Compound, Symmetry, Theory, Mass density [g/cm3], Decomposition energy ΔEd (compound minus competing phases) [meV per atom], E_coh [eV atom⁻¹]
RuNF2, P21/c, r²SCAN+rVV10, 5.68, -47, 4.62